Simulation summary

compound, space group, system, functional, remark, result
the reaction MoF5* + B* → MoF4* + BF* on Mo(110), -, -, harmonic transition-state theory on RPBE//rev-vdW-DF2, "a lower path, on which other bonds change too, may exist", "log10 of the forward rate coefficient in s⁻¹ per surface site at 200 °C, for unit coverages of the reactants 0.9; log10 of the forward rate coefficient in s⁻¹ per surface site at 300 °C, for unit coverages of the reactants 3.0; log10 of the forward rate coefficient in s⁻¹ per surface site at 400 °C, for unit coverages of the reactants 4.6; log10 of the reverse rate coefficient in s⁻¹ per surface site at 300 °C, for unit coverages of the reacting species -6.2"
melt-quenched amorphous InGaZnO4 (quench rate 270 K/ps), -, "H atom (neighbours In at 1.88 Å (which has 4 O), In at 2.07 Å (3 O); nearest O at 2.62 and 2.68 Å) at an O vacancy holding one H (charge -1; as H on metal; the missing O was bonded to 2 In and 1 Zn; nearest metals In at 1.9 Å, In at 2.0 Å, In at 2.6 Å, Ga at 3.2 Å and Ga at 3.3 Å)", LAK on r²SCAN geometries, "such values missed their lab check, which had only other elements; a learned potential made the glass; metals trap two of the electrons, and in HSE06 such forms are almost never as stable as charge +1; includes a lasting rearrangement of the glass", ²H C_Q 0.054 MHz; ηQ 0.23
zinc-blende GaP, F-43m, "P on Ga's site, in its lowest form at each charge", r2SCAN, not checked against measurements, "relaxation volume ΔV_rel of the +2 charge state, Fermi energy at the valence band edge -1.2 Å³; charge-state +2 relaxation volume, Fermi level pinned to the conduction band edge -7.3 Å³; change in formation energy per unit tensile biaxial strain in the (001) plane for charge state +2 with the Fermi level at the valence band maximum 7 meV/%; strain sensitivity of the charged-state formation energy at the VBM, q = +2, uniaxial tensile stress along [110], signed per unit tensile strain 4 meV/%"
tantalum-doped R3m InGaZnO4 with a dopant concentration of 3.1×10²¹ cm⁻³ (25% of the gallium sites), -, "crystalline, separate Ga and Zn layers, periodic dopants (q = 0), undoped r2SCAN cell, w/o SOC", TASK on r²SCAN geometries, not checked against measurements, mean energy of the minority-spin Ta d level in the conduction band (above the valence band edge) 6.15 eV; bottom of the minority-spin Ta d level in the conduction band (above the valence band edge) 5.59 eV; top of the minority-spin Ta d level in the conduction band (above the valence band edge) 6.70 eV; occupancy of the minority-spin Ta d level in the conduction band 0.0 %; share on Ta of the minority-spin Ta d level in the conduction band 57 %
niobium trialuminide, #139, "off-center substitutional F at the Nb site, D0_22 structure", r2SCAN, not checked against measurements, "formation energy relative to the most stable F site in the extreme Al-rich limit, where a native defect has zero formation energy 0.00 eV; formation energy relative to the most stable F site in the extreme Nb-rich limit, where a native defect has zero formation energy 0.81 eV; ΔEf relative to the most stable F site (midpoint chemical potentials) 0.00 eV"
ZrO2 (Pca2₁) doped with Ge at 6.25% of the cation sublattice, -, "(001)-oriented film at -2% biaxial strain, single Zr30Ge2O64 special quasirandom structure, lowest unconstrained polarization-switching path found for 32 formula units", r2SCAN, not checked against measurements; the path passes a structure below both polar states, ferroelectric switching barrier 6.9 meV per formula unit
Cu in place of one Rh atom 2.3 Å below the Al/Rh-terminated RhAl(110) surface, -, -, RPBE on rescaled rev-vdW-DF2 geometries, the same calculation in rev-vdW-DF2 missed its lab check on pure metals, "E_sub (Cu replacing Rh, solid Cu and Rh as references) 1.58 eV; ΔE_seg (this site minus the equivalent site at 4.3 Å depth) -0.38 eV"
amorphous In3GaZn2O8 capped with amorphous HfO2, -, O atom (bonded to 3 Hf at 1.99 to 2.61 Å and 1 Ag at 2.35 Å; bonded to the added Ag; 1.2 Å into the amorphous HfO2 from the interface) at interstitial Ag (charge +1; 0.5 Å into the amorphous In3GaZn2O8 from the interface) in a stack, HSE06 ΔSCF, atoms' shifts narrowly missed their lab check; one small model of the interface; includes a wider rearrangement of the stack; atoms move off their sites, O 1s core-level shift relative to the same atom in the defect-free structure 0.34 eV
parallel-aligned WSe2 bilayer undergoing in-plane interlayer translation from AbA BcB to AbA CaC registry, -, "stacking listed bottom to top, anions in uppercase", rev-vdW-DF2, not checked against measurements; sensitive to the choice of valence shells, FK-model line energy of a shear stacking boundary 0.951 eV/nm; formation energy of a tensile domain wall within the FK model 1.486 eV/nm; width of a tensile stacking boundary according to the Frenkel-Kontorova model 6.37 nm
the gas-phase dissociative electron attachment e⁻ + RhO(OH) → Rh(OH)⁻ + O, -, -, r²SCAN-D4//ωB97X-D3(BJ), not checked against measurements; a ground state's spin is unsure, 0 K thermochemical limit for the reaction 3.51 eV
amorphous InGaZnO_x (In/Ga/Zn molar ratio 1/3/2), -, "Ga atom (bonded to 4 O; 2.22 Å from the defect) at interstitial H (charge -1; as H on metal; nearest metals Zn at 1.6 Å, Ga at 2.2 Å, Zn at 2.7 Å, Ga at 2.9 Å and In at 3.0 Å)", r2SCAN, "not checked against measurements; a learned potential made the glass; usually not the lowest form at this charge; without the cell's charged background, about 0.2 eV higher per unit of positive charge; with the core hole its sign may differ", initial-state Ga 1s core-level binding energy shift relative to the Ga average in the defect-free film 0.16 eV; initial-state Ga 1s core-level shift (CLS) from the same atom's binding energy in the pristine structure 0.06 eV
"(2×1) Si(100) with F on every dimer atom, one each", -, "etch step (*Ge)SiF3 + F2(g) → *GeF + SiF4(g) (F2 breaking the last Si-Ge back bond; once the site has reacted with 2 F2; Ge in place of three of the site's Si neighbours), cell area 1.18 nm²", HSE06-D3(BJ)//r²SCAN+rVV10, not checked against measurements, reactant adsorption energy before reaction (negative means binding) -0.04 eV; energy of the separated products relative to the separated reactants -6.67 eV
"cubic GaN (110) slab model (rock salt, Fm-3m, 3 cation layers, no substrate)", -, zero adsorbate coverage, r²SCAN+rVV10, not checked against measurements, "mean Bader charge of the cations in cation layer 1, counted inward from the surface and averaged over the two faces 1.37 e; mean Bader charge of the cations in cation layer 2, counted inward from the surface and averaged over the two faces 1.69 e"
gaseous SBr, -, name: sulfur monobromide, CCSD(T)//ωB97X-D3(BJ), -, adiabatic ionisation potential (AIP) 9.38 eV
elementary step CH2CNC* + * → CH2C* + CN* on Rh(111), -, -, rev-vdW-DF2, not checked against measurements, energy of reaction with all species adsorbed separately -0.42 eV
N on O's site in amorphous In2O3, -, "charge +1, as N bonded to an O, with O bonded to In at 2.20 Å, In at 2.32 Å, In at 2.46 Å, and N bonded to In at 2.09 Å, In at 2.15 Å, In at 2.18 Å", r2SCAN, a learned potential made the glass, "O-N bond length 1.457 Å; highest defect-mode frequency in the harmonic, fixed-host approximation 933 cm⁻¹; Bader charge q_Bader of that O -0.87 e; Bader charge q_Bader of that N -0.88 e"